DFT results

Tb₂CdS₄ (space group No. 62), (011) facet; DFT-r2SCAN; specific surface energy: 0.72 J/m²
Ba₃LaNi₈SiAs₇ (space group No. 99); DFT-r2SCAN; ΔE_f: -0.74 eV per atom
yttrium hypocarbide electride (space group No. 166); r²SCAN+rVV10; ΔE_f: -0.43 eV per atom
CsY₂AgSe₄ (space group No. 63); DFT-HSE06; calculated energy band gap: 2.02 eV
Li₄Sc₃Zr₇Ir₈Cu₃Sn₆Sb₄ (space group No. 3), (10-1) facet; DFT-r2SCAN; specific surface energy: 1.56 J/m²
MnFe₃Ga (space group No. 11), (001) facet; DFT-r2SCAN; specific surface energy: 1.97 J/m²
AgNbO₄ (space group No. 2), (11-1) facet; the study of adsorption in HSE06 (starting from r²SCAN's structures); adsorption energy E_ads of H at the HSE06 level: -2.33 eV
Ta3Re2 (space group I4/mmm), (001) surface; DFT-PBEsol; vacuum work function: 4.28 eV
Ti₁₈Ta₂O₄₁ (space group No. 5); r²SCAN+U; cell volume per atom: 11.4 Å³/atom
Sr₃IrO₆ (space group No. 14); DFT-HSE06; calculated smallest valence-to-conduction band separation at the same k-point: 2.09 eV; calculated band gap with SOC: 1.84 eV
Nb₉Ir₂₆Zn₉ (space group No. 12), (001) facet, slab: large; RPBE; H adsorption energy (RPBE): -0.02 eV
Tl₂TiO₅ (space group No. 12); DFT-HSE06; calculated smallest valence-to-conduction band separation at the same k-point: 1.88 eV; calculated band gap with SOC: 1.83 eV; density ρ: 8.73 g cm⁻³; signed distance to the hull of all other phases (positive above): 10 meV/atom